## Hf2IrPt4Au (#189)
r2SCAN results
V/N: 16.2 Å³ per atom

## RbPb2F5 (I4/mcm)
HSE06 results
calculated band gap: 5.25 eV